Compound; Symmetry; Case; Theory; Result
zinc-blende ZnSe; F-43m; Se on Zn's site, charge 0; r2SCAN; "Bader charge on a single Se atom at 0.0 Å from the defect centre 0.11 e; average net Bader charge of 3 selenium atoms at a distance of 2.6 Å from the defect centre -0.60 e; Bader charge on a single Se atom at 3.3 Å from the defect centre -0.77 e; average net Bader charge of 3 zinc atoms at a distance of 3.5 Å from the defect centre 0.81 e; average net Bader charge of 3 selenium atoms at a distance of 4.0 Å from the defect centre -0.80 e; average net Bader charge of 5 zinc atoms at a distance of 4.2 Å from the defect centre 0.80 e"
Pt; Fm-3m, cubic; selenium on the platinum sublattice at the γus configuration for (111) slip by 1/6[11-2]; r2SCAN; "selenium Bader net charge at the nearest site to the fault plane 0.25 e; nearest-neighbour distance of Se at the site closest to the fault plane 2.49 angstrom; net atomic charge of Se from Bader analysis, far from the fault 0.27 e; nearest-neighbor distance of Se far from the fault 2.488 angstrom; defect relaxation volume away from the fault, in the bulk-like region 3.7 Å^3"